Calculated properties

clean (100) surface of tungsten, one impact of a neutral 25 eV He atom, incident along the normal, on a line that passes 0.81 Å from W at the top and 1.67 Å from W 1.5 Å below the top, slab at 0 K, depths below the host's highest atom, negative above it; r²SCAN molecular dynamics (remark: one trajectory, not a mean); distance from the projectile to its nearest atom (at 48 fs): 3.83 Å
clean Si(100)-p(2×2) asymmetric-dimer surface after addition of 10.2 Cl/nm², one impact of a neutral 25 eV Ar atom, incident along the normal, on a line that passes 1.55 Å from Cl 0.7 Å below the top and 1.81 Å from Cl 1.9 Å below the top, slab at 0 K, depths below the host's highest atom, negative above it; r²SCAN molecular dynamics (remark: one trajectory, not a mean); distance from the projectile to its nearest atom (at 40.9 fs): 1.92 Å; distance from the projectile to its nearest atom (at 90.7 fs): 2.53 Å; distance from the projectile to its nearest atom (at 196.8 fs): 2.69 Å; distance from the projectile to its nearest atom (at 340.8 fs): 2.97 Å; distance from the projectile to its nearest atom (at 445.8 fs): 4.10 Å
single-layer MoS2, one impact of a neutral 25 eV He atom, incident along the normal, aimed at a point 0.1 Å from the highest Mo atom, on a line that passes 1.77 Å from S at the top and 1.80 Å from S at the top, slab at 0 K, depths below the host's highest atom, negative above it; r²SCAN molecular dynamics (remark: one trajectory, not a mean); distance from the projectile to its nearest atom (at 0.4 fs): 2.96 Å; distance from the projectile to its nearest atom (at 2.3 fs): 2.47 Å; distance from the projectile to its nearest atom (at 4.2 fs): 2.07 Å; distance from the projectile to its nearest atom (at 6.1 fs): 1.83 Å; distance from the projectile to its nearest atom (at 8.3 fs): 1.35 Å; distance from the projectile to its nearest atom (at 10.2 fs): 0.99 Å
clean (111) surface of copper, one impact of a neutral 50 eV Ar atom, incident along the normal, on a line that passes 0.71 Å from Cu at the top and 1.90 Å from Cu at the top, slab at 0 K, depths below the host's highest atom, negative above it; r²SCAN molecular dynamics (remark: one trajectory, not a mean); distance from the projectile to its nearest atom (at 0.6 fs): 4.03 Å; distance from the projectile to its nearest atom (at 4.6 fs): 3.41 Å; distance from the projectile to its nearest atom (at 8.7 fs): 2.80 Å; distance from the projectile to its nearest atom (at 12.8 fs): 2.19 Å; distance from the projectile to its nearest atom (at 17.7 fs): 1.54 Å; distance from the projectile to its nearest atom (at 20.7 fs): 1.31 Å
clean monoclinic HfO2(-111) surface, one impact of a neutral 5 eV F atom, incident along the normal, aimed at a point 0.1 Å from the highest Hf atom, on a line that passes 1.69 Å from O at the top and 0.10 Å from Hf 0.9 Å below the top, slab at 0 K, depths below the host's highest atom, negative above it; r²SCAN molecular dynamics (remark: one trajectory, not a mean); distance from the projectile to its nearest atom (at 1.2 fs): 3.50 Å; distance from the projectile to its nearest atom (at 9.9 fs): 2.96 Å; distance from the projectile to its nearest atom (at 18.3 fs): 2.47 Å; distance from the projectile to its nearest atom (at 26.2 fs): 2.05 Å; distance from the projectile to its nearest atom (at 34.9 fs): 1.50 Å; distance from the projectile to its nearest atom (at 38.9 fs): 1.59 Å
(0001) face of graphite, one impact of a neutral 42 eV Ar atom, incident along the normal, on a line that passes 0.70 Å from C at the top and 0.72 Å from C at the top, slab at 0 K, depths below the host's highest atom, negative above it; r²SCAN molecular dynamics (remark: one trajectory, not a mean); distance from the projectile to its nearest atom (at 63.3 fs): 2.35 Å; distance from the projectile to its nearest atom (at 84.9 fs): 2.41 Å; distance from the projectile to its nearest atom (at 97.4 fs): 2.80 Å; distance from the projectile to its nearest atom (at 108.5 fs): 3.02 Å; distance from the projectile to its nearest atom (at 119.3 fs): 3.35 Å; distance from the projectile to its nearest atom (at 130.5 fs): 3.72 Å
bare Pt(111), one impact of a neutral 6.8 eV Xe atom, incident at 45° from the normal, on a line that passes 0.89 Å from Pt at the top and 1.11 Å from Pt at the top, slab at 0 K, depths below the host's highest atom, negative above it; r²SCAN molecular dynamics (remark: one trajectory, not a mean); distance from the projectile to its nearest atom (at 118.7 fs): 2.12 Å; distance from the projectile to its nearest atom (at 141.7 fs): 2.46 Å; distance from the projectile to its nearest atom (at 200.7 fs): 3.55 Å; distance from the projectile to its nearest atom (at 229.4 fs): 3.74 Å; distance from the projectile to its nearest atom (at 258.1 fs): 4.02 Å; distance from the projectile to its nearest atom (at 315.9 fs): 4.83 Å
a-Si3N4 with F and NH after structural rearrangement, one impact of a neutral 25 eV Ar atom, incident along the normal, aimed at a point 0.1 Å from the middle of the widest gap between the top atoms, on a line that passes 0.24 Å from H 1.7 Å below the top and 0.37 Å from N 2.5 Å below the top, slab at 0 K, depths below the host's highest atom, negative above it; r²SCAN molecular dynamics (remark: one trajectory, not a mean; a learned potential made the glass); distance from the projectile to its nearest atom (at 41.4 fs): 2.39 Å; distance from the projectile to its nearest atom (at 57.8 fs): 1.83 Å; distance from the projectile to its nearest atom (at 97.6 fs): 2.20 Å; distance from the projectile to its nearest atom (at 144.1 fs): 2.11 Å; distance from the projectile to its nearest atom (at 184.5 fs): 2.42 Å; distance from the projectile to its nearest atom (at 224 fs): 3.32 Å
amorphous SiO2 surface with a free OH density of 1.4 nm⁻², one impact of a neutral 25 eV Ar atom, incident along the normal, on a line that passes 1.52 Å from O 3.6 Å below the top and 1.12 Å from O 6.3 Å below the top, slab at 0 K, depths below the host's highest atom, negative above it; r²SCAN molecular dynamics (remark: one trajectory, not a mean; a learned potential made the glass); distance from the projectile to its nearest atom (at 517.5 fs): 3.73 Å
clean (110) surface of molybdenum, one impact of a neutral 15 eV Ar atom, incident along the normal, on a line that passes 0.87 Å from Mo at the top and 0.84 Å from Mo 2.1 Å below the top, slab at 0 K, depths below the host's highest atom, negative above it; r²SCAN molecular dynamics (remark: one trajectory, not a mean); distance from the projectile to its nearest atom (at 1.3 fs): 4.23 Å; distance from the projectile to its nearest atom (at 8.9 fs): 3.60 Å; distance from the projectile to its nearest atom (at 16.6 fs): 2.97 Å; distance from the projectile to its nearest atom (at 24.3 fs): 2.36 Å; distance from the projectile to its nearest atom (at 32.9 fs): 1.81 Å; distance from the projectile to its nearest atom (at 37 fs): 1.72 Å